| crystal | space group | case | method | remark | result |
|---|---|---|---|---|---|
| MnFe5Pd3Ni3 | Cm | neutral Ni vacancy (site 3 of 3), 36-atom cell | GGA-PBEsol | - | electronic DOS in a window of about ±0.4 eV centered on the Fermi energy 0.852 states/eV per atom; near-E$_{F}$ spin polarization -33.79 %; total magnetic moment per cell 60.3 μB; maximum local spin moment 3.531 μB |
| BaRh2In5 | - | (010) film, about 8 Å thick (on the ordered crystal's own axes) | GGA-PBEsol | - | cell length a 4.344 Å; cell parameter along the b axis 11.08 Å; mean nearest-neighbor separation 2.742 Å; separation of the outermost nuclei along the surface normal 6.808 Å |
| lutetium pyrosilicate (Lu$_{2}$Si$_{2}$O$_{7}$) | P2$_{1}$/c, monoclinic | (010) slab, 15.9 Å film | HISS | - | ionization potential 8.5 eV |
| Rb2CdSnTe4 | I-42m | - | GGA-PBEsol | - | incompressibility 18 GPa |
| AlAg$_{5}$ | Pmmn, orthorhombic | neutral silver vacancy ($\mathrm{V_{Ag}}$) (site 2 of 3), 24-atom cell | HSE | - | electronic DOS in a window of about ±0.4 eV centered on the Fermi energy 0.258 states/eV per atom |
| V$_{2}$WNbS$_{8}$ | P3m1, trigonal | substitutional tantalum on the niobium site ($\mathrm{Ta_{Nb}}$), 1 in 4 | r2SCAN+D3(BJ) | - | electronic DOS in a window of about ±0.4 eV centered on the Fermi energy 0.255 states/eV per atom; near-E$_{F}$ spin polarization -39.42 %; total magnetic moment per cell 10.73 μB; maximum local spin moment 0.976 μB |
| TiSn2PtSe8 | P3m1 | In substituting for Sn (site 1 of 2), 1 in 6 | r2SCAN+rVV10 | - | energy of substitution 0.2 eV |
| ordered W$_{0.2}$Mo$_{0.8}$Rh | P4/mmm, tetragonal | substitutional palladium on the rhodium site ($\mathrm{Pd_{Rh}}$) (site 3 of 3), 5% Pd | r²SCAN | - | cell length a 2.729 Å; c-axis lattice parameter 19.54 Å; average nearest-neighbor distance at the 12-coordinate dopant site 2.764 Å; ΔV/V (per-atom volumes) 0.179 % |
| ZnLi$_{2}$SiS$_{2}$Te$_{2}$ | C2, monoclinic | - | GGA-PBEsol | - | S–neighbour distance averaged over the 4 closest atoms 2.328 Å |
| Mg2ScNbO6 | R3 | S substituting for O (site 1 of 2), 1 in 24 | DD-r2SCANH | - | theoretical width of the largest electronic gap close to E$_{F}$ 4.978 eV; theoretical occupied-unoccupied gap 4.978 eV |
| W | Im-3m | - | r2SCAN+SOC | doubtful | electronic DOS in a window of about ±0.4 eV centered on the Fermi energy 0.455 states/eV per atom |
| GaAlCu$_{4}$Au$_{2}$Mg$_{8}$ | P2/m, monoclinic | - | r²SCAN | doubtful: it includes the strain energy of another functional's geometry | ΔE$_{mix}$ vs. R$\bar{3}$m Mg$_{4}$AuCu$_{2}$Ga and R$\bar{3}$m Mg$_{4}$AuCu$_{2}$Al -0.397 meV atom⁻¹ |
| Ba3RuFe2O9 | P-3m1 | - | HSEsol | - | theoretical bandgap energy 0.0 eV |
| AuNi$_{3}$Zr$_{8}$ | C222, orthorhombic | substitutional copper on the nickel site ($\mathrm{Cu_{Ni}}$) (site 1 of 3), 1 in 9 | r²SCAN | - | electronic DOS in a window of about ±0.4 eV centered on the Fermi energy 1.106 states/eV per atom |
| PtRh$_{2}$Nb | P4/mmm, tetragonal | neutral platinum vacancy ($\mathrm{V_{Pt}}$), 32-atom cell | r²SCAN | - | electronic DOS in a window of about ±0.4 eV centered on the Fermi energy 0.573 states/eV per atom |
| Pt$_{3}$CaP | C2/m, monoclinic | neutral calcium vacancy ($\mathrm{V_{Ca}}$), 30-atom cell, from the pure elements | SevenNet-l3i5 (machine-learned potential) | - | energy of formation 4.2 eV |
| Fe$_{2}$NbTi$_{3}$ | P4/mmm, tetragonal | (110) slab, 6.2 Å film | GGA-PBEsol | - | E$_{surf}$ 2.4 J m⁻² |
| MnLiPO$_{5}$ | P$\bar{1}$, triclinic | - | MS2 | - | maximum local spin moment 2.516 μB |
| ScNi4Zn | F-43m | - | HSE | - | electronic DOS in a window of about ±0.4 eV centered on the Fermi energy 0.415 states/eV per atom |
| Na4RuH6 | R-3c | Rh substituting for Ru, 1 in 4 | r²SCAN | - | energy of substitution 0.7 eV |
| CuPt$_{2}$Mo$_{4}$Nb | P$\bar{4}$m2, tetragonal | neutral niobium vacancy ($\mathrm{V_{Nb}}$), 32-atom cell | r2SCAN+SOC | - | electronic DOS in a window of about ±0.4 eV centered on the Fermi energy 0.839 states/eV per atom |
| RhSr$_{2}$ | Fm$\bar{3}$m, cubic | (311) slab, 10.9 Å film | WC | doubtful: the cells may differ in a second way, such as a distortion that only some of them made, so their differences needn't come from the stated change | electronic DOS in a window of about ±0.2 eV centered on the Fermi energy 0.696 states/eV per atom |
| AlNiCuTi | F$\bar{4}$3m, cubic | - | MACE-MPA-0 (machine-learned potential) | - | ΔE$_{mix}$ vs. Fm$\bar{3}$m TiCu$_{2}$Al and Fm$\bar{3}$m TiNi$_{2}$Al -2.210 meV atom⁻¹ |
| W$_{2}$Ta$_{2}$O$_{11}$ | R$\bar{3}$m, rhombohedral | substitutional hafnium on the tantalum site ($\mathrm{Hf_{Ta}}$), 1 in 4 | r2SCAN+D3(BJ) | - | total magnetic moment per cell 1 μB; maximum local spin moment 0.266 μB |